Computed values

Compound, Space group, Functional, Remark, E_form [eV atom⁻¹]
WTiTe4, Cmm2, rSCAN, doubtful: it includes the strain energy of another functional's geometry, -0.3
Zr-Pd-Ni-Al compound ZrPdNiAl, P-6m2, HSE, doubtful: it includes the strain energy of another functional's geometry, -0.8
barium calcium sulfide Ba2CaS3, P-3m1, GGA-PBEsol, -, -2.1
GaIn6P2Sb5, R3m, GGA-PBEsol, -, -0.1
PtBa2O2F2, I4/mmm, GGA-PBEsol, -, -2.5
lead cadmium tin selenide PbCdSn2Se4, Cmme, GGA-PBEsol, -, -0.5
Re2TiS4Se2, P3m1, PET-OMat-S (machine-learned potential), doubtful: it includes the strain energy of another functional's geometry, -0.5
Y-V-Ni compound YVNi4, F-43m, PET-OMat-S (machine-learned potential), not the ground state, -0.2